Computed values

According to ωB97M-V//ωB97X-D3(BJ), the gas-phase dissociation LaCl2(OMe)⁺ → LaCl(OMe) + Cl⁺ (remark: not checked against measurements) has a dissociation energy at 0 K of 9.00 eV.
At the ωB97M-V//ωB97X-D3(BJ) level, the gas-phase dissociation ZrCl(OEt)⁻ → ZrCl⁻ + OEt (remark: not checked against measurements; a structure keeps a stray imaginary mode) shows a dissociation energy at 0 K of 5.15 eV.
At the ωB97M-V//ωB97X-D3(BJ) level, cleavage of free IrOBr⁺ into IrO and Br with the charge retained on the Br fragment (remark: not checked against measurements; unsure, as CCSD(T) disagrees; a ground state's spin is unsure) shows a dissociation energy at 0 K of 5.20 eV.
At the ωB97M-V//ωB97X-D3(BJ) level, formation of the Mn(O2CH)⁻ product ion from gas-phase Mn(O2CH)2⁻ by O2CH loss (remark: not checked against measurements; a ground state's spin is unsure) shows a dissociation energy at 0 K of 4.45 eV.
At the ωB97M-V//ωB97X-D3(BJ) level, the gas-phase dissociation SiCl3(NEt2)⁺ → SiCl3 + NEt2⁺ (rearranged) (remark: not checked against measurements) shows a dissociation energy at 0 K of 0.94 eV.
At the ωB97M-V//ωB97X-D3(BJ) level, the gas-phase dissociation MoF3Cl2⁻ → MoF2Cl2⁻ + F (remark: not checked against measurements) shows a dissociation energy at 0 K of 4.70 eV.
At the ωB97M-V//ωB97X-D3(BJ) level, the gas-phase dissociation GaMe(CF3)⁺ → GaMe + CF3⁺ (remark: not checked against measurements) shows a dissociation energy at 0 K of 3.36 eV.
At the ωB97M-V//ωB97X-D3(BJ) level, the gas-phase dissociation SnH2(OMe)⁻ → SnH(OMe)⁻ + H (remark: not checked against measurements) shows a dissociation energy at 0 K of 2.79 eV.
At the ωB97M-V//ωB97X-D3(BJ) level, the gas-phase dissociation Ti(NEtMe)⁺ (rearranged) → Ti + NEtMe⁺ (rearranged) (remark: not checked against measurements; a ground state's spin is unsure) shows a dissociation energy at 0 K of 2.29 eV.
According to ωB97M-V//ωB97X-D3(BJ), the gas-phase dissociation WF2Cl3⁺ → WF2Cl2⁺ + Cl (remark: not checked against measurements) has a dissociation energy at 0 K of 2.77 eV.
According to ωB97M-V//ωB97X-D3(BJ), the gas-phase dissociation P(NMe2)⁺ → P + NMe2⁺ (remark: not checked against measurements; a ground state's spin is unsure; the ion is taken intact, though it has a lower isomer) has a dissociation energy at 0 K of 4.94 eV.
At the ωB97M-V//ωB97X-D3(BJ) level, the gas-phase dissociation SiCl3(NEt2)⁻ → SiCl3 + NEt2⁻ (remark: not checked against measurements) shows a dissociation energy at 0 K of 3.73 eV.
At the ωB97M-V//ωB97X-D3(BJ) level, the gas-phase dissociation GeMeBr⁻ → GeBr⁻ + CH3 (remark: not checked against measurements) shows a dissociation energy at 0 K of 2.45 eV.
At the ωB97M-V//ωB97X-D3(BJ) level, the gas-phase dissociation Fe(C2H4)(CO)4⁺ → Fe(C2H4)(CO)3 + CO⁺ (remark: not checked against measurements; the double hybrid and the other functionals disagree; a ground state's spin is unsure) shows a dissociation energy at 0 K of 8.35 eV.
According to ωB97M-V//ωB97X-D3(BJ), the gas-phase dissociation AlMe(NMe2)⁺ → Al(NMe2)⁺ + CH3 (remark: not checked against measurements) has a dissociation energy at 0 K of 3.13 eV.
At the ωB97M-V//ωB97X-D3(BJ) level, the PF3⁻ + Mo(PF3)3 fragmentation channel of gas-phase Mo(PF3)4⁻ (remark: not checked against measurements) shows a dissociation energy at 0 K of 4.05 eV.
At the ωB97M-V//ωB97X-D3(BJ) level, the gas-phase dissociation SiCl3(NMe2)⁻ → SiCl2(NMe2) + Cl⁻ (remark: not checked against measurements) shows a dissociation energy at 0 K of 1.40 eV.
At the ωB97M-V//ωB97X-D3(BJ) level, the gas-phase reaction Cu(NH3)⁻ → Cu⁻ + NH3 (remark: not checked against measurements; the ion is at best metastable) shows a dissociation energy at 0 K of -0.33 eV.
At the ωB97M-V//ωB97X-D3(BJ) level, gas-phase elimination of an atomic chlorine anion from AlCl(OH)⁻ to leave Al(OH) (remark: not checked against measurements) shows a dissociation energy at 0 K of 1.29 eV.
At the ωB97M-V//ωB97X-D3(BJ) level, the gas-phase dissociation TaF5(NHMe2)⁺ (in loosely held pieces) → TaF5 + HNMe2⁺ (remark: not checked against measurements) shows a dissociation energy at 0 K of 0.46 eV.
According to ωB97M-V//ωB97X-D3(BJ), the gas-phase dissociation OsMe4⁺ → OsMe3⁺ + CH3 (remark: not checked against measurements) has a dissociation energy at 0 K of 2.88 eV.
According to ωB97M-V//ωB97X-D3(BJ), the gas-phase dissociation Mo(NtBu)⁻ → Mo⁻ + NtBu (remark: not checked against measurements) has a dissociation energy at 0 K of 3.51 eV.
According to ωB97M-V//ωB97X-D3(BJ), the fragmentation of gaseous MoHF2⁺ to MoHF⁺ and a neutral F atom (remark: not checked against measurements) has a dissociation energy at 0 K of 4.79 eV.
At the ωB97M-V//ωB97X-D3(BJ) level, the gas-phase dissociation Ir(CO)(CNMe)⁻ → Ir(CO)⁻ + CNMe (CNMe: methyl isocyanide) (remark: not checked against measurements; unsure, as CCSD(T) disagrees; includes a large, rough spin-orbit shift) shows a dissociation energy at 0 K of 2.43 eV.
According to ωB97M-V//ωB97X-D3(BJ), the gas-phase dissociation BH2(NEtMe)⁺ → BH2 + NEtMe⁺ (rearranged) (remark: not checked against measurements) has a dissociation energy at 0 K of 1.82 eV.
At the ωB97M-V//ωB97X-D3(BJ) level, the gas-phase dissociation SnCl(NMe2)⁻ → Sn(NMe2)⁻ + Cl (remark: not checked against measurements) shows a dissociation energy at 0 K of 4.39 eV.
According to ωB97M-V//ωB97X-D3(BJ), the gas-phase dissociation Te(SiMe3)F⁻ (rearranged) → TeF⁻ + SiMe3 (remark: not checked against measurements) has a dissociation energy at 0 K of 2.73 eV.
According to ωB97M-V//ωB97X-D3(BJ), the gas-phase dissociation SbBr3⁻ → SbBr2 + Br⁻ (remark: not checked against measurements) has a dissociation energy at 0 K of 1.45 eV.
At the ωB97M-V//ωB97X-D3(BJ) level, the gas-phase dissociation InCl3(thf)⁻ (in loosely held pieces) → InCl2(thf) + Cl⁻ (thf: tetrahydrofuran) (remark: not checked against measurements) shows a dissociation energy at 0 K of 1.96 eV.
At the ωB97M-V//ωB97X-D3(BJ) level, the OH⁻ + InCl fragmentation channel of gas-phase InCl(OH)⁻ (remark: not checked against measurements) shows a dissociation energy at 0 K of 2.85 eV.
At the ωB97M-V//ωB97X-D3(BJ) level, the gas-phase dissociation InHF2⁻ → InF2⁻ + H (remark: not checked against measurements) shows a dissociation energy at 0 K of 1.28 eV.
At the ωB97M-V//ωB97X-D3(BJ) level, the gas-phase dissociation SnCl3(NCO)⁻ → SnCl2(NCO)⁻ + Cl (remark: not checked against measurements) shows a dissociation energy at 0 K of 1.92 eV.